| Compound | System | Theory | Remark | Result |
|---|---|---|---|---|
| O vacancy plus S close to the interface between amorphous Al2O3 and β-phase Ga2O3(-201) | 1.1 Å into the amorphous Al2O3 from interface 1 | r2SCAN meta-GGA | one site in one model; the glass itself may hold the carrier; the passivant doesn't stay bonded at the defect; includes a wider rearrangement of the stack; the same calculation in HSE06 missed its lab check | E(+4/+2) − E_V(β-Ga2O3) 0.89 eV |
| near-interface O vacancy in a-SiO2/β-Ga2O3(010) | 1.5 Å into the amorphous SiO2 from interface 1, at a site bonded to 2 Si | HSE06 hybrid DFT | one site in one model; includes a wider rearrangement of the stack; this method missed its lab check | E(+2/0) − E_V(β-Ga2O3) 1.96 eV; transition level below conduction band of β-Ga2O3 (+2/0) 2.24 eV; (+2/0) charge transition level above the a-SiO2 VBM 2.43 eV; separation between the amorphous SiO2 conduction-band edge and the +2/0 trap level, E_C − E_t 5.04 eV |